1. amorphous InGaZnO4 with 6.9 OH per nm², surface O atom (bonded to In, and to Hf of the adsorbate; 0.2 Å above the adsorbate-free surface's top heavy atom) beside the adsorbed product of the step O-H* + O-HfCl3* → (O)2HfCl2* + HCl (earlier: HfCl4 binds at O-H and loses Cl as HCl), coverage 0.86 per nm²: r2SCAN+rVV10 (remark: one small patch, and a learned potential made the glass; the surface is metastable, as it has a lower form; the product may have lower forms) bonded O–In distance 2.04 Å, surface–adsorbate O–Hf bond length 1.86 Å
2. hydroxylated bixbyite In2O3(111), with 3.4 bridging OH per nm², surface O atom (bonded to In, and to Hf of the adsorbate; accepting an H bond from O; 0.7 Å above the adsorbate-free surface's top heavy atom) beside the adsorbed product of the step O-H* + Hf(NEtMe)4 → O-Hf(NEtMe)3* + HNEtMe, coverage 0.56 per nm²: r2SCAN+rVV10 (remark: the product may have lower forms) bonded O–In distance 2.09 Å, surface–adsorbate O–Hf bond length 1.91 Å, accepted H-bond length (H···acceptor, O donor) 1.84 Å